Computed values

BrKO₃ [R3m], -3% biaxial strain parallel to (0001) | PBE (remark: without LO-TO splitting) | highest-frequency Γ mode without LO–TO splitting 763 cm^-1